Simulation summary

crystal	case	method	remark	result
SiN:H (Si-rich, amorphous, H content 13 at.%, model Si52N56H16)	reaction Si-Si + HCl → Si-Cl + H-Si of one molecule with one Si-Si bond, local environment of one typical 2.41 Å bond: 1 H, 2 N and 1 Si around the attacked Si, 3 N and 1 Si around the departing Si, with angles of 107°, 110° and 111° to the bond at the latter	transition-state theory on r2SCAN+rVV10	not checked against measurements; the glass is a bond-switching model; other bonds change too; no tunnelling or back reaction	log10 prefactor (s⁻¹, incl. ZPE term, 25 °C) 13.6; log10(k/s⁻¹) at 400 °C, with the molecule already next to the bond 8.0; log10(r/s⁻¹) for the per-bond rate r at 400 °C and an equilibrium gas pressure of 1 bar -11.9; log10 prefactor (s⁻¹, incl. ZPE term, 400 °C) 13.3; log10(k/s⁻¹) at 900 °C, with the molecule already next to the bond 10.2; log10(r/s⁻¹) for the per-bond rate r at 900 °C and an equilibrium gas pressure of 1 bar -4.5
hydrogenated amorphous SiCN with 21 atomic percent hydrogen (simulated as Si46N32C26H28)	reaction Si-N + H2 → Si-H + H-N of one molecule with one Si-N bond, single site selected for low ETS, d(Si–N) = 1.87 Å, attacked Si bonded to 3 N + 1 C, leaving N to 3 Si, ∠Si–N–Si = 108° and 133° from this bond	transition-state theory on r2SCAN+rVV10	not checked against measurements; the glass is a bond-switching model; no tunnelling or back reaction	log10 prefactor (s⁻¹, incl. ZPE term, 25 °C) 13.5; log10 prefactor (s⁻¹, incl. ZPE term, 400 °C) 13.2; log10 prefactor (s⁻¹, incl. ZPE term, 900 °C) 13.0
vitreous GeS2	reaction Ge-S + HBr → Ge-Br + H-S of one molecule with one Ge-S bond, one representative site, d(Ge–S) = 2.22 Å, ∠Ge–S–Ge = 106°, attacked Ge bound to 4 S, leaving S to 2 Ge	transition-state theory on r2SCAN+rVV10	not checked against measurements; a learned potential made the glass; the highest of 2 saddles; no tunnelling or back reaction	log10 prefactor (s⁻¹, incl. ZPE term, 25 °C) 12.7; log10(k/s⁻¹) at 400 °C, with the molecule already next to the bond 5.5; log10(r/s⁻¹) for the per-bond rate r at 400 °C and an equilibrium gas pressure of 1 bar 0.5; log10 prefactor (s⁻¹, incl. ZPE term, 400 °C) 12.9; log10(k/s⁻¹) at 900 °C, with the molecule already next to the bond 8.7; log10(r/s⁻¹) for the per-bond rate r at 900 °C and an equilibrium gas pressure of 1 bar 2.9
hydrogenated amorphous silicon carbide (SiC:H) with 42% H (modelled as Si40C44H60)	reaction Si-H + H2S → Si-SH + H2 of one molecule with one Si-H bond, at one 1.51 Å bond picked as typical, with the attacked Si bonded to 1 H and 3 C, and the leaving H to 1 Si	transition-state theory on r2SCAN+rVV10	not checked against measurements; the glass is a bond-switching model; no tunnelling or back reaction	log10 prefactor (s⁻¹, incl. ZPE term, 900 °C) 13.2
H-free a-SiO_xC_y with 9 at.% C (cell composition Si42C10O64)	reaction Si-O + HBr → Si-Br + H-O of one molecule with one Si-O bond, site selected as typical, Si–O distance 1.66 Å, first shell of 3 O and 1 C for the attacked Si and 2 Si for the leaving O, Si–O–Si = 129°	transition-state theory on r2SCAN+rVV10	not checked against measurements; the glass is a bond-switching model; rough, as the saddle's unstable mode wasn't resolved; the attacked bond doesn't fully break; no tunnelling or back reaction	log10 prefactor (s⁻¹, incl. ZPE term, 900 °C) 11.2
B/P co-doped amorphous silica (3 B and 2 P per 14 Si, Si28B6P4O75 supercell)	reaction Si-O + CH3OH → Si-OCH3 + H-O of one molecule with one Si-O bond, one representative site, d(Si–O) = 1.62 Å, ∠Si–O–Si = 143°, attacked Si bound to 4 O, leaving O to 2 Si	transition-state theory on r2SCAN+rVV10	not checked against measurements; the glass is a bond-switching model; no tunnelling or back reaction	log10 prefactor (s⁻¹, incl. ZPE term, 25 °C) 14.1; log10(k/s⁻¹) at 400 °C, with the molecule already next to the bond 1.5; log10(r/s⁻¹) for the per-bond rate r at 400 °C and an equilibrium gas pressure of 1 bar -8.2; log10 prefactor (s⁻¹, incl. ZPE term, 400 °C) 13.1; log10(k/s⁻¹) at 900 °C, with the molecule already next to the bond 6.1; log10(r/s⁻¹) for the per-bond rate r at 900 °C and an equilibrium gas pressure of 1 bar -3.0
vitreous As2Se3	reaction Se-Se + H2O → Se-OH + H-Se of one molecule with one Se-Se bond, one 2.36 Å Se–Se bond picked for a low transition state, attacked Se bonded to 1 Se and 1 As, leaving Se bonded to 1 Se and 1 As at 99° to the bond	transition-state theory on r2SCAN+rVV10	not checked against measurements; a learned potential made the glass; a higher saddle may lie on the way; no tunnelling or back reaction	log10 prefactor (s⁻¹, incl. ZPE term, 900 °C) 11.9
amorphous SiOCN with 11% H (modelled as Si40O40N18C10H14)	reaction Si-N + HBr → Si-Br + H-N of one molecule with one Si-N bond, at one 1.73 Å bond picked as typical, with the attacked Si bonded to 3 O and 1 N, and the leaving N to 3 Si at angles of 115° and 122° to the bond	transition-state theory on r2SCAN+rVV10	not checked against measurements; the glass is a bond-switching model; the highest of 2 saddles; no tunnelling or back reaction	log10 prefactor (s⁻¹, incl. ZPE term, 900 °C) 12.2